r2SCAN+rVV10//rev-vdW-DF2 run on Al(CH3) on CoAl(110) with mixed Al/Co termination, surface cell area 0.91 nm² (remark: not checked against measurements; a forced packing, past saturation; the slab's lower magnetic state isn't used) finished: average formation energy per adsorbate at a coverage of 9.9 nm⁻², relative to bulk Al and gas-phase CH4 and H2 = -0.52 eV
RPBE//rev-vdW-DF2 run on reaction SiI* + H* → HI* + Si* on Co/Si-terminated CoSi(100) (remark: not checked against measurements) finished: ΔrE for separately adsorbed species = 1.11 eV